Calculated properties

compound	symmetry	measured	functional	result
Pt1 Sn1 Te1	Pca21, #29	-	r2SCAN+rVV10	density 10.59 g/cm³; energy above competing phases -100 meV/atom; cohesive energy 4.61 eV/atom
Au1 Cl1 Te2	Cmcm, #63	-	r2SCAN+rVV10	density 7.59 g/cm³; energy above competing phases -48 meV/atom; cohesive energy 2.88 eV/atom; states at Fermi level 0.06 per eV per atom
Ca1 Cu2 S2	P-3m1, #164	-	r²SCAN	density 4.49 g/cm³; energy above competing phases 17 meV/atom; cohesive energy 4.26 eV/atom
As1 Li1 Pd1	F-43m, #216	-	r²SCAN	density 6.29 g/cm³; cohesive energy 3.33 eV/atom; states at Fermi level 0.481 per eV per atom
Cs3AgAuI5	Pnma	-	r2SCAN+rVV10	density 5.08 g/cm³; energy above competing phases 20 meV/atom; cohesive energy 2.80 eV/atom
In1 Mg3 N1	Pm-3m, #221	-	r²SCAN	density 4.04 g/cm³; energy above competing phases 99 meV/atom; cohesive energy 2.89 eV/atom; states at Fermi level 0.26 per eV per atom
H6 Mg2 Rh1	I4/m, #87	-	r²SCAN	density 3.65 g/cm³; cohesive energy 2.81 eV/atom; states at Fermi level 0.184 per eV per atom
CaIn5N2	P-3m1	-	r2SCAN+rVV10	density 6.70 g/cm³; energy above competing phases 25 meV/atom; cohesive energy 3.50 eV/atom; states at Fermi level 0.14 per eV per atom
Ni1 Pd1 Sb1	P4/nmm, #129	-	GGA-PBE	density 9.50 g/cm³; energy above competing phases 36 meV/atom; cohesive energy 3.99 eV/atom; states at Fermi level 0.77 per eV per atom
Al1 Si1 Y1	P63/mmc, #194	-	r²SCAN	density 3.95 g/cm³; energy above competing phases 32 meV/atom; cohesive energy 4.76 eV/atom; states at Fermi level 0.17 per eV per atom
half-Heusler HfNiSn	F-43m	density = 10.5 g/cm³ (AgAsMg type, powder, X-ray density)	r2SCAN+rVV10	density 10.64 g/cm³; energy above competing phases -193 meV/atom; cohesive energy 5.72 eV/atom
HfZrSeS5	Pm	-	r2SCAN+rVV10	density 5.00 g/cm³; energy above competing phases 14 meV/atom; cohesive energy 5.23 eV/atom
Li2 Mg1 O3 Pd1	Pmmn, #59	-	r²SCAN	density 4.47 g/cm³; energy above competing phases 29 meV/atom; cohesive energy 4.39 eV/atom
Sn3O4 (tritin tetroxide)	C2/c, #15	-	r²SCAN	density 5.63 g/cm³; cohesive energy 4.60 eV/atom
Ni5O3(OH)4	C2	-	r²SCAN	density 5.18 g/cm³; energy above competing phases 59 meV/atom; cohesive energy 4.35 eV/atom
In2(BF4)F	P-1	-	r²SCAN	density 4.12 g/cm³; energy above competing phases 13 meV/atom; cohesive energy 4.42 eV/atom